Calculated properties

Ga₃Al₃As₄Sb₂ (space group P3m1) by r²SCAN -> lattice constant a 4.132 Å, unit-cell edge length c 20.26 Å
Sc2NiAl4Si2 (space group I4/mmm) by r²SCAN -> lattice constant a 3.992 Å, unit-cell edge length c 18.59 Å, density ρ 3.507 g/cm3, mean NN distance 2.524 Å, min. internuclear distance 2.394 Å
Sr₂AuZn₅ (space group P2₁/m), Pd_Au, substituted fraction x = 1/4 by r²SCAN -> lattice constant a 4.482 Å, lattice parameter b 9.142 Å, unit-cell edge length c 8.663 Å, average bond length at the dopant site (3 nearest neighbors) 2.639 Å, volumetric strain based on volume per atom -0.394 %
BaMg2Ag4 (space group I4/mmm), Ca substituting for Mg, 1 in 8 by r²SCAN -> lattice constant a 7.383 Å, unit-cell edge length c 5.907 Å, average bond length at the dopant site (10 nearest neighbors) 3.153 Å, volumetric strain based on volume per atom 2.695 %
PtCuAl₆ (space group Pmmm) by r²SCAN -> lattice constant a 2.759 Å, lattice parameter b 5.673 Å, unit-cell edge length c 7.646 Å
CsRbHCl (space group R3m) by HSE06 -> lattice constant a 4.627 Å, unit-cell edge length c 22.91 Å, density ρ 2.990 g/cm3, mean NN distance 3.211 Å, min. internuclear distance 3.151 Å
BaCrS₃ (space group P6₃/mmc), Sb_Cr, substituted fraction x = 1/6 by PBEsol -> lattice constant a 6.617 Å, unit-cell edge length c 5.652 Å, average bond length at the dopant site (6 nearest neighbors) 2.472 Å, volumetric strain based on volume per atom 4.255 %
Mo₂BC (space group Cmcm), N_C, substituted fraction x = 1/8 by r²SCAN -> lattice constant a 3.103 Å, lattice parameter b 17.35 Å, unit-cell edge length c 3.067 Å, average bond length at the dopant site (6 nearest neighbors) 2.215 Å, volumetric strain based on volume per atom -0.086 %
ordered GaP₀.₂₅As₀.₃₇₅Sb₀.₃₇₅ (space group Pm) by r²SCAN -> lattice constant a 8.210 Å, lattice parameter b 4.097 Å, unit-cell edge length c 11.56 Å
AlB2-type MgB2 (space group P6/mmm), Ni substituting for Mg, 1 in 8 by r²SCAN -> lattice constant a 3.050 Å, unit-cell edge length c 3.449 Å, average bond length at the dopant site (12 nearest neighbors) 2.434 Å, volumetric strain based on volume per atom -2.892 %
BaPt₃As (space group C2/c), Au_Pt (9-fold site), substituted fraction x = 1/18 by r²SCAN -> lattice constant a 6.415 Å, lattice parameter b 10.79 Å, unit-cell edge length c 5.930 Å, average nearest-neighbor distance at the doped site 2.635 Å, volumetric strain based on volume per atom 0.744 %
ordered Cs₀.₅Rb₀.₅Au (space group Fm3̄m) by r²SCAN -> lattice constant a 8.389 Å